{"formula": "Sc3InS6", "sg": "R3", "xc": "AMSET without the carriers' screening of phonons (r2SCAN's bands fitted to HSE06's, with spin-orbit coupling)", "fraction of electron scattering due to polar phonons in the pure crystal at 600 K [%]": 99, "ratio of the maximum n-type power factor along the best axis to the worst-axis power factor at the same carrier concentration (AMSET, 600 K)": 2.7, "peak n-type thermoelectric power factor S²σ at 600 K along the most favorable axis, from AMSET [μW/(cm K²)]": 11.6, "electrical conductivity at an electron concentration of 10¹⁹ cm⁻³ and 600 K (AMSET) [S/cm]": 9, "μ_e (n = 10¹⁹ cm⁻³, 600 K, AMSET) [cm² V⁻¹ s⁻¹]": 6}
{"formula": "fresnoite (Ba2TiSi2O8)", "case": "(1 0 1) surface", "xc": "r2SCAN meta-GGA", "remark": "may be polar", "surface energy [J m-2]": 1.22}
{"formula": "Pd4Au3Ga", "sg": "P4/mmm", "xc": "r2SCAN+rVV10", "G [GPa]": 37, "Young's modulus E [GPa]": 103}
{"formula": "Ba4AlSi3", "sg": "Amm2", "xc": "r2SCAN meta-GGA", "atomic volume [Å3/atom]": 33.3}